Calculated properties

monoclinic zirconia, Cl$_{\mathrm{O}}$-O$_{\mathrm{i}}$ pair, charge -1, on the O site with 3 Zr at 2.05 to 2.16 Å, atom: Zr with 6 O at 2.07 to 2.19 Å and 1 Cl at 2.49 Å, 2.3 Å from the defect by HSE06 ΔSCF on r2SCAN geometries (remark: such values missed their lab check, which had only other elements) → Zr 3d core-level binding energy shift from the defect-free crystal -0.01 eV
all-amorphous Hf$_{0.5}$Zr$_{0.5}$O$_{2}$-on-SiO$_{2}$ stack, Zr atom (bonded to 6 O at 1.95 to 2.22 Å; 1.3 Å into the amorphous Hf0.5Zr0.5O2 from the interface) in a stack by PBEsol ΔSCF on HSE06 geometries (remark: atoms' shifts narrowly missed their lab check; one small model of the interface) → core-level shift (CLS) of Zr 3d from its mean binding energy at interior sites of the amorphous Hf$_{0.5}$Zr$_{0.5}$O$_{2}$ -0.14 eV, Zr 3d BE shift due to initial-state effects, relative to the average BE inside the a-Hf$_{0.5}$Zr$_{0.5}$O$_{2}$ layer -0.36 eV, final-state part of the Zr 3d CLS (vs. a-Hf$_{0.5}$Zr$_{0.5}$O$_{2}$ interior mean) 0.22 eV
ordered Hf$_{0.5}$Zr$_{0.5}$O$_{2}$ in #7, F$_{\mathrm{O}}$-H$_{\mathrm{i}}$ pair, polar orthorhombic phase, Hf and Zr in alternate (001) planes, charge -2, on the O site with 2 Zr at 2.04 to 2.16 Å and 1 Hf at 2.13 Å, atom: Zr with 1 H at 1.92 Å, 6 O at 2.16 to 2.88 Å and 1 F at 2.24 Å, 1.9 Å from the defect by HSE06 ΔSCF on r2SCAN geometries (remark: such values missed their lab check, which had only other elements) → Zr 3d core-level binding energy shift from the defect-free crystal -2.22 eV